Simulation summary

formula & system & method & remark & result \\
\hline
amorphous In-Ga-Zn oxide (In:Ga:Zn = 1:1:4) & O atom (bonded to 1 In and 2 Ga; 3.02 Å from the defect) at an O vacancy holding one H (charge +1; as H on metal; the missing O was bonded to 1 Ga and 2 Zn; nearest metals Zn at 1.9 Å, Ga at 1.9 Å, Zn at 2.3 Å, Zn at 3.5 Å and In at 3.6 Å) & r²SCAN & not checked against measurements; a learned potential made the glass; without the cell's charged background, about 0.2 eV higher per unit of positive charge; with the core hole its sign may differ & initial-state O 1s binding-energy shift (relative to its element's mean in the defect-free film) 0.10 eV; initial-state O 1s binding-energy shift (relative to the same atom without the defect) 0.20 eV \\
amorphous phase of In-Ga-Zn-O with 2:1:1 cation stoichiometry & O atom (bonded to 3 In; 3.02 Å from the defect) at an O vacancy (charge 0; the missing O was bonded to 1 In, 1 Ga and 1 Zn; nearest metals Ga at 1.4 Å, In at 1.8 Å, Zn at 2.0 Å, In at 3.6 Å and In at 3.8 Å) & r²SCAN & such values missed their lab check; a learned potential made the glass & quadrupole coupling C_Q of ¹⁷O 4.98 MHz; field-gradient asymmetry η 0.08 \\
SiCl$_{2}$ adsorbed on hydroxylated α-quartz SiO$_{2}$(0001) with 9.7 geminal OH groups per nm² & 0.70 intact molecules per nm² & ωB97M-V//r2SCAN+rVV10 & the same calculation in r2SCAN+rVV10 missed its lab check & adsorption energy (negative if bound) -0.79 eV \\
gaseous RhI⁺ & quartet, cation of: rhodium monoiodide & ωB97X-D3(BJ) & a ground state's spin is unsure & Rh-I distance 2.506 Å \\